First-principles data

With transition-state theory on rev-vdW-DF2//r²SCAN+rVV10, we obtain for HfCl4 adsorbed on a full inhibitor layer of aniline (bound by aniline → aniline*; 0.9 per nm²) on amorphous Al2O3 bearing 7.2 fluorine atoms per square nanometer (A = 1.11 nm², P = 10 Pa) (remark: not checked against measurements; one patch of a glass that a learned potential made; the slab has a lower form; with estimated vibrations) a log10(θ) at adsorption-desorption equilibrium for the intact molecule, 250 °C, reactions ignored of -4.0.

With transition-state theory on rev-vdW-DF2//r²SCAN+rVV10, we obtain for tetrakis(dimethylamido)hafnium adsorbed on a full inhibitor layer of pinacolborane (bound by HBpin + H* → BC6H12O2* + H2; 1.7 per nm²) on amorphous Si3N4 with 4.3 NH2 and 4.3 NH per nm² (1.16 nm² cell, gas at 10 Pa) (remark: not checked against measurements; one patch of a glass that a learned potential made; the slab has a lower form; with estimated vibrations) a log10(θ) at adsorption-desorption equilibrium for the intact molecule, 250 °C, reactions ignored of -8.9.

With transition-state theory on r²SCAN+rVV10, we obtain for MoCl5 adsorbed on a full inhibitor layer of (dimethylamino)trimethylsilane (bound by SiMe3(NMe2) + H* → SiC3H9* + C2H7N; 2.5 per nm²) on low-cristobalite SiO2(101) carrying 4.9 single (non-geminal) silanols per nm² (A = 1.63 nm², P = 10 Pa) (remark: not checked against measurements; with estimated vibrations) a log10(θ) at adsorption-desorption equilibrium for the intact molecule, 400 °C, reactions ignored of -10.0.

Calculations on bis(ethylcyclopentadienyl)ruthenium adsorbed on a full inhibitor layer of iodoethane (bound by EtI → C2H5* + I*; 1.7 per nm²), less one molecule per cell, on clean TiN(100) (A = 1.78 nm², P = 10 Pa) with transition-state theory on optB88-vdW//r²SCAN+rVV10 (remark: not checked against measurements; with estimated vibrations) yield a log10(θ) at adsorption-desorption equilibrium for the intact molecule, 250 °C, reactions ignored of -0.1.